Calculated properties

r2SCAN+rVV10 gives a bilayer of WSSe (S-W-Se from the bottom) on WSSe (Se-W-S from the bottom) with its upper layer shifted 7/12 of the cell's long diagonal from AbA AcA stacking (sites lettered from the bottom, anions in capitals, AbA BaB is at 1/3) (remark: not checked against measurements) a ΔE relative to AbA BaB stacking of 17.97 meV per unit cell and an interlayer distance between facing atomic planes of 3.195 Å.
RPA@PBEsol on r2SCAN+rVV10 geometries gives a bilayer of WSSe (S-W-Se from the bottom) on MoSSe (Se-Mo-S from the bottom) in AbA CbC stacking (sites lettered from the bottom, anions in capitals, strained to a common lattice) (remark: not checked against measurements; sensitive to the layer spacing, which this method didn't relax) a ΔE relative to AbA BaB stacking of 10.97 meV per unit cell.
optB86b-vdW predicts that a bilayer of MoSSe (Se-Mo-S from the bottom) on MoSSe (S-Mo-Se from the bottom) in AbA AcA stacking (bottom-up stacking notation, uppercase anions) (remark: not checked against measurements; sensitive to the choice of valence shells) has a ΔE relative to AbA BaB stacking of 69.79 meV per unit cell and an interlayer distance between facing atomic planes of 3.768 Å.
r2SCAN+rVV10 predicts that an antiparallel bilayer of WSe2 in AbA AcA stacking (bottom-up stacking notation, uppercase anions) (remark: not checked against measurements) has a ΔE relative to AbA BaB stacking of 72.33 meV per unit cell and an interlayer distance between facing atomic planes of 3.853 Å.